DFT results

With r2SCAN on HSE06 geometries, we obtain for a defect pair of a sodium dopant on a magnesium site and a sodium dopant on a magnesium site in MgO (charge -1, spin 1/2, about C2v symmetry, nucleus: Mg with 6 O at 2.03 to 2.12 Å, 2.05 Å from the atom with the most spin, mean of 2 alike) (remark: HSE06, which gave the structure, may spread the hole too far; the isotropic part lacks core polarization) an isotropic HFCC of magnesium-25 of 3.32 MHz and a ²⁵Mg axial hyperfine parameter b (A∥ = a + 2b) of -0.35 MHz.